Simulation summary

vacuum-separated ZrO₂ (001) slab containing 4 cation layers and constructed from the monoclinic structure (space group P21/c), with 2 H2O taken up on each face per 27 Å² cell / r2SCAN+rVV10 (remark: the same calculation in HSE06 missed its lab check; sensitive to the arrangement of H; the k-mesh can miss a band edge) / ionisation energy I from bulk E_v (mean of top and bottom faces): 6.39 eV
vacuum-separated Hf₀.₅Zr₀.₅O₂ (001) slab containing 8 cation layers and constructed from the monoclinic structure (space group P21/c), Hf and Zr in alternate planes, with 2 H2O taken up on each face per 27 Å² cell / one-shot HSE06 on r2SCAN+rVV10 orbitals and geometries (remark: not checked against measurements; sensitive to the arrangement of H; the k-mesh can miss a band edge) / ionization energy (IE) on the side with the higher vacuum energy: 7.24 eV / ionisation potential referenced to the lower of the two faces' vacuum levels: 6.94 eV / electron affinity (E_vac − E_C), higher-E_vac face: 1.75 eV / electron affinity of the surface with the lower vacuum level: 1.45 eV / calculated bandgap (counting any surface states): 5.49 eV
a free-standing (011) film of 8 cation layers cut from polar orthorhombic (Pca21) HfO2, polar axis c, with 3 × (O replaced by NH) on each face per 37 Å² cell / one-shot HSE06 on r2SCAN+rVV10 orbitals and geometries (remark: not checked against measurements; sensitive to the arrangement of H; the k-mesh can miss a band edge) / ionisation energy of the positively polarised face: 4.46 eV / ionization potential of the negatively polarized surface: 5.78 eV / electron affinity of the positive polar surface: 0.83 eV / depth of the conduction band minimum below the vacuum level of the negative polar face: 2.14 eV / calculated bandgap (counting any surface states): 3.63 eV